HgB2C8N8 (P-3m1, trigonal) by DD-RSH-CAM => calculated widest gap near the Fermi level 9.420 eV, calculated gap between filled and empty levels 9.420 eV
In3Te4 (R-3m, rhombohedral), Cd on the In site (site 1 of 2), 1 in 12 by r2SCAN meta-GGA (remark: doubtful: it includes the strain energy of another functional's geometry) => substitution energy 0.02 eV
Pd3In (Pm-3m), (311) surface, 3.6 Å film by r2SCAN meta-GGA => surface energy 1.55 J/m2
Sc2Rh4ZnSn (R-3m, rhombohedral) by r2SCAN+rVV10 => density of states within about 0.2 eV of the Fermi level 0.168 states/eV per atom
Ti3CrC4 (R-3m), Sc substituting for Ti (site 2 of 2), 1 in 12 by HSE06 hybrid DFT (remark: doubtful) => substitution energy 1.48 eV
Cd2SSe (Pm), neutral Li interstitial, 24-atom cell by HSE06 hybrid DFT => calculated widest gap near the Fermi level 1.575 eV, calculated gap between filled and empty levels 0.000 eV
AuZnGe (F-43m), Hg substituting for Au, 1 in 8 by SOGGA11 (remark: doubtful: it includes the strain energy of another functional's geometry) => substitution energy 0.81 eV
Ba3SnCl2 (Immm), (001) surface, 13.7 Å film by r2SCAN meta-GGA => surface energy 0.20 J/m2
La9Al3O2 (P-3m1, trigonal), F on the O site, 1 in 4 by r2SCAN+D3(BJ)-ATM => density of states within about 0.4 eV of the Fermi level 0.879 states/eV per atom
alpha-TiAu, W on the Au site, 1 in 16 by DFT (PBEsol) => density of states within about 0.4 eV of the Fermi level 0.718 states/eV per atom
CaRuBN (P4/nmm, tetragonal), Ir on the Ru site, 12.5% Ir by r2SCAN meta-GGA => lattice constant a 3.598 Å, lattice constant c 8.004 Å, mean distance from the doped site to its 8 nearest neighbours 2.431 Å, change in volume per atom 0.335 %
Y2Sc5InN8 (C2/m, monoclinic), Lu on the Y site, 1 in 6 by r2SCAN meta-GGA => calculated widest gap near the Fermi level 0.773 eV, calculated gap between filled and empty levels 0.773 eV
Al2Si2S5O (Cm, monoclinic) by DFT (PBEsol) => transverse speed of sound in a polycrystal 4.180 km/s, elastic Debye temperature 533.7 K
Cu3ScAl2SiSe8 (P-4) by PET-OMat-S (machine-learned potential) => shear modulus (Hill average) 19.87 GPa, Young's modulus (Hill average) 52.68 GPa, elastic constant C11 68.57 GPa, elastic constant C12 35.07 GPa, elastic constant C13 44.52 GPa, elastic constant C33 70.28 GPa
InAlTe3 (Cc), Cd substituting for Al, 1 in 6 by TASK => net spin moment of the cell 1 μB, largest spin moment on one atom 0.255 μB
Sc3RuAl2 (P4/mmm, tetragonal), neutral antisite Sc on the Al sublattice, 24-atom cell, from the pure elements by DFT (PBEsol) => formation energy 1.58 eV
FeB4 (iron tetraboride) (Pnnm, orthorhombic) by TPSS => density of states within about 0.4 eV of the Fermi level 0.350 states/eV per atom
Ba2Sr8Mg (P4/mmm, tetragonal), neutral vacancy on the Ba sublattice, 33-atom cell by r2SCAN meta-GGA => density of states within about 0.4 eV of the Fermi level 1.414 states/eV per atom
Sc2Ga2AlN5 (R3m, rhombohedral), Zr on the Sc site (site 2 of 2), 1 in 8 by HSE06 hybrid DFT => calculated widest gap near the Fermi level 2.223 eV, calculated gap between filled and empty levels 0.000 eV
LiB6C (Amm2, orthorhombic), Mg on the Li site, 1 in 8 by MACE-MPA-0+D3(BJ) (machine-learned potential) => substitution energy 0.45 eV
In2Al6As3Sb5 (R3m, rhombohedral), Si on the Sb site (site 5 of 5), 1 in 15 by DFT (PBEsol) (remark: doubtful: it relaxed to a cell whose proportions differ from the given one's by over 8%) => substitution energy 0.96 eV
Hf3S4Te2 (C2/m), sheet, 1 layer by rVV10 => cleavage energy 0.32 J/m2
ZnP2 (zinc diphosphide) (Pna2_1, orthorhombic), (100) facet, 13.8 Å film by WC => ionization potential 4.97 eV
Sc4Ru2ZnGa (R-3m), (11-20) surface, 9.1 Å film by HSE06 hybrid DFT (remark: doubtful: it includes the strain energy of another functional's geometry) => surface energy 1.57 J/m2
LiTlZnSe2 (C2/m, monoclinic) by r2SCAN meta-GGA => calculated smallest direct gap 1.971 eV
CuBiO3, (001) slab, about 13 Å thick (on the ordered crystal's own axes), with Sb for the outermost Bi by r2SCAN meta-GGA => ionization potential 6.34 eV
Sr2RuRhSi2 (P-4m2, tetragonal), neutral interstitial B atom, 24-atom cell by DFT (PBEsol) => largest shift of a host atom 1.219 Å
Ti4VBi2 (I4/mcm, tetragonal) by MACE-MPA-0 (machine-learned potential) => volume 20.0 Å³/atom
WMo3S2Se6 (Pm, monoclinic), neutral antisite Se on the S sublattice (next to 2 Mo and 1 W), 24-atom cell by HSE06 hybrid DFT => calculated widest gap near the Fermi level 1.399 eV, calculated gap between filled and empty levels 1.399 eV
Ta2Co3Au2 (R-3m, rhombohedral), neutral Co self-interstitial, 28-atom cell by PBEsol+DMFT => largest lasting moment of a d shell in the paramagnet 0.644 μB, largest instantaneous moment of a d shell 1.535 μB
TaRu2In (Fm-3m, cubic) by DFT (PBEsol) => volume 15.6 Å³/atom
(10-11)-oriented Mn3Ge2 surface (R-3m, rhombohedral), 8.4 Å film by r2SCAN meta-GGA => density of states within about 0.2 eV of the Fermi level 0.639 states/eV per atom, spin polarisation near the Fermi level -12.44 %, largest spin moment on one atom 4.079 μB